Simulation summary

At the HSE03 level, an isolated sheet of GaS (two monolayers stacked with a 180° twist, sulfur over hollow sites) shows an electron affinity χ of 3.7 eV. According to PET-OMAD-S (machine-learned potential), CsKPtC$_{2}$ (space group P2/m) (1/1 SL) has a bulk modulus B$_{0}$ of 39 GPa.